First-principles data

crystal & symmetry & system & functional & result \\
\hline
SnGeO4 & Cmmm & Ga on Ge's site & r²SCAN, against HSE06's band edges & energy separation between the deepest defect level and the nearest band edge 0.89 eV; dopant acceptor level above the VBM 0.89 eV \\
triclinic LiSr$_{2}$CuGa$_{2}$Te$_{2}$O$_{12}$ & P$\bar{1}$ & - & r²SCAN+U & heat of formation -1.98 eV/atom \\
LaGa6 & I4/mmm & (114) surface & r²SCAN & E$_{surf}$ 0.54 J m⁻² \\
cubic Ti$_{3}$ON$_{3}$ & I$\bar{4}$3m & - & r²SCAN & magnetic moment per atom 0.00 μ_B/atom \\
tetragonal PtTiS$_{4}$ & P4$_{1}$22 & (111)-oriented surface & r²SCAN+rVV10 & E$_{surf}$ 0.84 J m⁻² \\
tetragonal Mg$_{3}$Ni$_{2}$ & P4$_{2}$/mnm & (310)-oriented surface, treated as non-magnetic & r²SCAN & E$_{surf}$ 1.21 J m⁻² \\
ScZr3C2NHF & R3m & - & r²SCAN & magnetic moment per atom 0.00 μ_B/atom \\
Ti(NO3)4 & P21/c & - & r²SCAN+rVV10 & calculated VBM–CBM gap 3.32 eV \\